Calculated properties

[r2SCAN meta-GGA] Nb4Mn3Fe in Im-3m (remark: the magnetic order is undecided): magnetization M = 0.1 Bohr magnetons per atom